Calculated properties

crystal & system & method & remark & result \\
\hline
H_i in a-Ga-Zn-O (Ga:Zn = 1:1) & 162-atom sample no. 4 & r2SCAN + transition-state theory & a learned potential made the glass; the activation energy is too high, to judge by measurements & log10 D (cm²/s) at 100 °C, E_F at the CBM, with trapping in charge state -1 -16.9; log10 D (cm²/s) at 200 °C, E_F at the CBM, with trapping in charge state -1 -13.7; log10 D (cm²/s) at 300 °C, E_F at the CBM, with trapping in charge state -1 -11.6; log10 D (cm²/s) at 400 °C, E_F at the CBM, with trapping in charge state -1 -10.1 \\
V_O defect in amorphous In-Ga-Zn oxide, In/Ga/Zn = 1/3/6 & 154-atom sample no. 5 & HSE06 + transition-state theory with r2SCAN prefactors & a learned potential made the glass; not checked against measurements & log10 D (cm²/s) at 100 °C, E_F at the CBM, with trapping in charge state 0 -23.7; log10 D (cm²/s) at 200 °C, E_F at the CBM, with trapping in charge state 0 -18.9; log10 D (cm²/s) at 300 °C, E_F at the CBM, with trapping in charge state 0 -15.8; log10 D (cm²/s) at 400 °C, E_F at the CBM, with trapping in charge state 0 -13.7 \\
V_O defect in amorphous In-Ga-Zn oxide, In/Ga/Zn = 1/1/2 & 162-atom sample no. 5 & r2SCAN + transition-state theory & a learned potential made the glass; not checked against measurements & log10 D (cm²/s) at 100 °C, E_F at the CBM, with trapping in charge state 0 -18.1; log10 D (cm²/s) at 200 °C, E_F at the CBM, with trapping in charge state 0 -14.6; log10 D (cm²/s) at 300 °C, E_F at the CBM, with trapping in charge state 0 -12.4; log10 D (cm²/s) at 400 °C, E_F at the CBM, with trapping in charge state 0 -10.8 \\
an O vacancy in amorphous InGaZnO4 & 168-atom sample no. 8 & DD-PBE0 + transition-state theory with r2SCAN prefactors & a learned potential made the glass; not checked against measurements; corrected for the glass's own relaxation; a lower path may be missing & log10 D (cm²/s) at 100 °C, E_F at the CBM, with trapping in charge state 0 -28.8; log10 D (cm²/s) at 200 °C, E_F at the CBM, with trapping in charge state 0 -22.8; log10 D (cm²/s) at 300 °C, E_F at the CBM, with trapping in charge state 0 -19.0; log10 D (cm²/s) at 400 °C, E_F at the CBM, with trapping in charge state 0 -16.3 \\
H_i in a-In-Zn-O (In:Zn = 1:3) & 153-atom sample no. 7 & HSE06 (relaxed in HSE06) + transition-state theory with r2SCAN prefactors & a learned potential made the glass; the activation energy is too high, to judge by measurements; the highest saddle's energy is only estimated & defect diffusivity at 100 °C in charge state +1, as log10(D in cm²/s) -18.1; defect diffusivity at 200 °C in charge state +1, as log10(D in cm²/s) -14.3; defect diffusivity at 300 °C in charge state +1, as log10(D in cm²/s) -11.9; defect diffusivity at 400 °C in charge state +1, as log10(D in cm²/s) -10.2 \\
an O vacancy in amorphous In-Ga-Zn oxide (In:Ga:Zn = 2:1:3) & 162-atom sample no. 7 & HSE06 + transition-state theory with r2SCAN prefactors & a learned potential made the glass; not checked against measurements & log10 D (cm²/s) at 100 °C, E_F at the CBM, with trapping in charge state 0 -20.2; log10 D (cm²/s) at 200 °C, E_F at the CBM, with trapping in charge state 0 -16.1; log10 D (cm²/s) at 300 °C, E_F at the CBM, with trapping in charge state 0 -13.5; log10 D (cm²/s) at 400 °C, E_F at the CBM, with trapping in charge state 0 -11.6 \\
V_O defect in amorphous In-Ga-Zn oxide, In/Ga/Zn = 5/1/6 & 162-atom sample no. 2 & HSE06 + transition-state theory with r2SCAN prefactors & a learned potential made the glass; not checked against measurements; corrected for the glass's own relaxation & defect diffusivity at 100 °C in charge state +2, as log10(D in cm²/s) -20.8; defect diffusivity at 200 °C in charge state +2, as log10(D in cm²/s) -16.4; defect diffusivity at 300 °C in charge state +2, as log10(D in cm²/s) -13.5; defect diffusivity at 400 °C in charge state +2, as log10(D in cm²/s) -11.6 \\
interstitial H in amorphous In-Ga-Zn oxide (In:Ga:Zn = 1:1:4) & 156-atom sample no. 4 & r2SCAN + transition-state theory & a learned potential made the glass; the activation energy is too high, to judge by measurements & log10 D (cm²/s) at 100 °C, E_F at the CBM, with trapping in charge state -1 -13.6; log10 D (cm²/s) at 200 °C, E_F at the CBM, with trapping in charge state -1 -11.2; log10 D (cm²/s) at 300 °C, E_F at the CBM, with trapping in charge state -1 -9.6; log10 D (cm²/s) at 400 °C, E_F at the CBM, with trapping in charge state -1 -8.5 \\
H_i in a-In-Ga-Zn-O (In:Ga:Zn = 1:3:2) & 168-atom sample no. 1 & HISS + transition-state theory with r2SCAN prefactors & a learned potential made the glass; the activation energy is too high, to judge by measurements; the highest saddle's energy is only estimated & defect diffusivity at 100 °C in charge state +1, as log10(D in cm²/s) -20.7; defect diffusivity at 200 °C in charge state +1, as log10(D in cm²/s) -16.5; defect diffusivity at 300 °C in charge state +1, as log10(D in cm²/s) -13.8; defect diffusivity at 400 °C in charge state +1, as log10(D in cm²/s) -11.9 \\
interstitial hydrogen in amorphous Ga2O3 & 180-atom sample no. 1 & HSE06 (relaxed in HSE06) + transition-state theory with r2SCAN prefactors & a learned potential made the glass; the activation energy is too high, to judge by measurements & defect diffusivity at 100 °C in charge state +1, as log10(D in cm²/s) -19.9; defect diffusivity at 200 °C in charge state +1, as log10(D in cm²/s) -15.7; defect diffusivity at 300 °C in charge state +1, as log10(D in cm²/s) -13.0; defect diffusivity at 400 °C in charge state +1, as log10(D in cm²/s) -11.1 \\
oxygen vacancy in amorphous mixed In–Zn oxide, metal ratio In:Zn = 1:1 & mean over samples & HSE06 + transition-state theory with r2SCAN prefactors & a learned potential made the glass; not checked against measurements & defect diffusivity at 100 °C in charge state +2, as log10(D in cm²/s) -18.6; defect diffusivity at 200 °C in charge state +2, as log10(D in cm²/s) -15.1; defect diffusivity at 300 °C in charge state +2, as log10(D in cm²/s) -12.9; defect diffusivity at 400 °C in charge state +2, as log10(D in cm²/s) -11.3 \\
V_O defect in amorphous In-Ga-Zn oxide, In/Ga/Zn = 1/2/1 & 171-atom sample no. 4 & DD-PBE0 + transition-state theory with r2SCAN prefactors & a learned potential made the glass; not checked against measurements; corrected for the glass's own relaxation & defect diffusivity at 100 °C in charge state +2, as log10(D in cm²/s) -27.6; defect diffusivity at 200 °C in charge state +2, as log10(D in cm²/s) -22.1; defect diffusivity at 300 °C in charge state +2, as log10(D in cm²/s) -18.5; defect diffusivity at 400 °C in charge state +2, as log10(D in cm²/s) -15.9 \\
H_i in a-In-Ga-Zn-O (In:Ga:Zn = 2:3:1) & 174-atom sample no. 5 & DD-PBE0 + transition-state theory with r2SCAN prefactors & a learned potential made the glass; the activation energy is too high, to judge by measurements & defect diffusivity at 100 °C in charge state +1, as log10(D in cm²/s) -22.4; defect diffusivity at 200 °C in charge state +1, as log10(D in cm²/s) -17.9; defect diffusivity at 300 °C in charge state +1, as log10(D in cm²/s) -15.0; defect diffusivity at 400 °C in charge state +1, as log10(D in cm²/s) -12.9 \\
interstitial H in amorphous In-Ga-Zn oxide (In:Ga:Zn = 3:2:1) & 174-atom sample no. 4 & r2SCAN + transition-state theory & a learned potential made the glass; the activation energy is too high, to judge by measurements & defect diffusivity at 100 °C in charge state +1, as log10(D in cm²/s) -17.0; defect diffusivity at 200 °C in charge state +1, as log10(D in cm²/s) -13.9; defect diffusivity at 300 °C in charge state +1, as log10(D in cm²/s) -11.9; defect diffusivity at 400 °C in charge state +1, as log10(D in cm²/s) -10.5 \\
H_i in a-Ga-Zn-O (Ga:Zn = 5:1) & 174-atom sample no. 7 & HSE06 (relaxed in HSE06) + transition-state theory with r2SCAN prefactors & a learned potential made the glass; the activation energy is too high, to judge by measurements & defect diffusivity at 100 °C in charge state +1, as log10(D in cm²/s) -16.9; defect diffusivity at 200 °C in charge state +1, as log10(D in cm²/s) -13.6; defect diffusivity at 300 °C in charge state +1, as log10(D in cm²/s) -11.5; defect diffusivity at 400 °C in charge state +1, as log10(D in cm²/s) -10.0 \\
H_i in a-In-Zn-O (In:Zn = 1:2) & 156-atom sample no. 6 & DD-PBE0 + transition-state theory with r2SCAN prefactors & a learned potential made the glass; the activation energy is too high, to judge by measurements & defect diffusivity at 100 °C in charge state +1, as log10(D in cm²/s) -17.5; defect diffusivity at 200 °C in charge state +1, as log10(D in cm²/s) -13.9; defect diffusivity at 300 °C in charge state +1, as log10(D in cm²/s) -11.6; defect diffusivity at 400 °C in charge state +1, as log10(D in cm²/s) -9.9 \\
oxygen vacancy in amorphous mixed Ga–Zn oxide, metal ratio Ga:Zn = 2:1 & mean over samples & HSE06 + transition-state theory with r2SCAN prefactors & a learned potential made the glass; not checked against measurements & log10 D (cm²/s) at 100 °C, E_F at the CBM, with trapping in charge state 0 -30.2; log10 D (cm²/s) at 200 °C, E_F at the CBM, with trapping in charge state 0 -23.9; log10 D (cm²/s) at 300 °C, E_F at the CBM, with trapping in charge state 0 -19.8; log10 D (cm²/s) at 400 °C, E_F at the CBM, with trapping in charge state 0 -17.0 \\
H_i in a-In-Ga-O (In:Ga = 1:1) & 180-atom sample no. 4 & HISS + transition-state theory with r2SCAN prefactors & a learned potential made the glass; the activation energy is too high, to judge by measurements & log10 D (cm²/s) at 100 °C, E_F at the CBM, with trapping in charge state -1 -21.0; log10 D (cm²/s) at 200 °C, E_F at the CBM, with trapping in charge state -1 -16.7; log10 D (cm²/s) at 300 °C, E_F at the CBM, with trapping in charge state -1 -14.0; log10 D (cm²/s) at 400 °C, E_F at the CBM, with trapping in charge state -1 -12.0 \\
interstitial H in amorphous In-Ga oxide (In:Ga = 1:2) & mean over samples & HSE06 + transition-state theory with r2SCAN prefactors & a learned potential made the glass; the activation energy is too high, to judge by measurements & log10 D (cm²/s) at 100 °C, E_F at the CBM, with trapping in charge state -1 -19.5; log10 D (cm²/s) at 200 °C, E_F at the CBM, with trapping in charge state -1 -15.6; log10 D (cm²/s) at 300 °C, E_F at the CBM, with trapping in charge state -1 -13.1; log10 D (cm²/s) at 400 °C, E_F at the CBM, with trapping in charge state -1 -11.4 \\
H_i in a-In-Ga-Zn-O (In:Ga:Zn = 5:1:3) & 168-atom sample no. 6 & HSE06 + transition-state theory with r2SCAN prefactors & a learned potential made the glass; the activation energy is too high, to judge by measurements & defect diffusivity at 100 °C in charge state +1, as log10(D in cm²/s) -19.0; defect diffusivity at 200 °C in charge state +1, as log10(D in cm²/s) -15.1; defect diffusivity at 300 °C in charge state +1, as log10(D in cm²/s) -12.7; defect diffusivity at 400 °C in charge state +1, as log10(D in cm²/s) -10.9 \\
H_i in a-In-Ga-O (In:Ga = 1:5) & 180-atom sample no. 1 & r2SCAN + transition-state theory & a learned potential made the glass; the activation energy is too high, to judge by measurements & defect diffusivity at 100 °C in charge state +1, as log10(D in cm²/s) -20.3; defect diffusivity at 200 °C in charge state +1, as log10(D in cm²/s) -16.3; defect diffusivity at 300 °C in charge state +1, as log10(D in cm²/s) -13.7; defect diffusivity at 400 °C in charge state +1, as log10(D in cm²/s) -11.9 \\
V_O defect in amorphous In-Ga-Zn oxide, In/Ga/Zn = 2/1/1 & 171-atom sample no. 1 & HISS + transition-state theory with r2SCAN prefactors & a learned potential made the glass; not checked against measurements; corrected for the glass's own relaxation & log10 D (cm²/s) at 100 °C, E_F at the CBM, with trapping in charge state 0 -24.8; log10 D (cm²/s) at 200 °C, E_F at the CBM, with trapping in charge state 0 -19.5; log10 D (cm²/s) at 300 °C, E_F at the CBM, with trapping in charge state 0 -16.1; log10 D (cm²/s) at 400 °C, E_F at the CBM, with trapping in charge state 0 -13.6 \\
V_O defect in amorphous In-Ga-Zn oxide, In/Ga/Zn = 3/1/1 & 168-atom sample no. 5 & DD-PBE0 + transition-state theory with r2SCAN prefactors & a learned potential made the glass; not checked against measurements; corrected for the glass's own relaxation & defect diffusivity at 100 °C in charge state +2, as log10(D in cm²/s) -14.0; defect diffusivity at 200 °C in charge state +2, as log10(D in cm²/s) -11.5; defect diffusivity at 300 °C in charge state +2, as log10(D in cm²/s) -10.0; defect diffusivity at 400 °C in charge state +2, as log10(D in cm²/s) -8.9 \\
V_O defect in amorphous In-Ga-Zn oxide, In/Ga/Zn = 4/1/1 & 174-atom sample no. 2 & HSE06 + transition-state theory with r2SCAN prefactors & a learned potential made the glass; not checked against measurements; the highest saddle's energy is only estimated; corrected for the glass's own relaxation & log10 D (cm²/s) at 100 °C, E_F at the CBM, with trapping in charge state 0 -21.6; log10 D (cm²/s) at 200 °C, E_F at the CBM, with trapping in charge state 0 -17.3; log10 D (cm²/s) at 300 °C, E_F at the CBM, with trapping in charge state 0 -14.6; log10 D (cm²/s) at 400 °C, E_F at the CBM, with trapping in charge state 0 -12.7 \\
an O vacancy in amorphous In-Ga-Zn oxide (In:Ga:Zn = 2:1:2) & 161-atom sample no. 7 & DD-PBE0 + transition-state theory with r2SCAN prefactors & a learned potential made the glass; not checked against measurements; the highest saddle's energy is only estimated & defect diffusivity at 100 °C in charge state +2, as log10(D in cm²/s) -19.4; defect diffusivity at 200 °C in charge state +2, as log10(D in cm²/s) -15.3; defect diffusivity at 300 °C in charge state +2, as log10(D in cm²/s) -12.8; defect diffusivity at 400 °C in charge state +2, as log10(D in cm²/s) -11.0 \\
an O vacancy in amorphous In-Ga-Zn oxide (In:Ga:Zn = 4:2:3) & 168-atom sample no. 2 & HISS + transition-state theory with r2SCAN prefactors & a learned potential made the glass; not checked against measurements & defect diffusivity at 100 °C in charge state +2, as log10(D in cm²/s) -20.3; defect diffusivity at 200 °C in charge state +2, as log10(D in cm²/s) -16.2; defect diffusivity at 300 °C in charge state +2, as log10(D in cm²/s) -13.6; defect diffusivity at 400 °C in charge state +2, as log10(D in cm²/s) -11.8 \\
interstitial H in amorphous Ga-Zn oxide (Ga:Zn = 1:5) & 150-atom sample no. 7 & r2SCAN + transition-state theory & a learned potential made the glass; the activation energy is too high, to judge by measurements & defect diffusivity at 100 °C in charge state +1, as log10(D in cm²/s) -18.3; defect diffusivity at 200 °C in charge state +1, as log10(D in cm²/s) -14.6; defect diffusivity at 300 °C in charge state +1, as log10(D in cm²/s) -12.2; defect diffusivity at 400 °C in charge state +1, as log10(D in cm²/s) -10.5 \\
V_O defect in amorphous In-Ga-Zn oxide, In/Ga/Zn = 10/1/1 & 177-atom sample no. 6 & r2SCAN + transition-state theory & a learned potential made the glass; not checked against measurements; corrected for the glass's own relaxation & defect diffusivity at 100 °C in charge state +2, as log10(D in cm²/s) -15.1; defect diffusivity at 200 °C in charge state +2, as log10(D in cm²/s) -12.0; defect diffusivity at 300 °C in charge state +2, as log10(D in cm²/s) -10.1; defect diffusivity at 400 °C in charge state +2, as log10(D in cm²/s) -8.8 \\